Within DFT (PBEsol), CoGeMg [P4/nmm] is found to have a formation energy per atom of -0.33 eV/atom.
O$_6$RuTiY [P2/c] was studied in HSE06 hybrid DFT, where its formation energy per atom equals -2.50 eV/atom.